Calculated properties

Compound; Symmetry; Method; Remark; Alloy formation energy referenced to the Pm-3n phases of manganese and iron [meV per atom]
Mn5Fe3; R32; MEAM (force field); doubtful: the cell and its end members may not have kept one structure; -37.17